Calculated properties

wurtzite GaN with Ca on 8.33% of the cation sites and Ta on 4.17% of the cation sites (stress-free, one quasi-random Ga42Ca4Ta2N48 cell, single domain) was studied in LDA (remark: not checked against measurements), where its elastic constant C11 equals 310 GPa, its elastic constant C12 equals 133 GPa, its elastic constant C13 equals 113 GPa, its elastic constant C33 equals 315 GPa and its elastic constant C44 equals 81 GPa.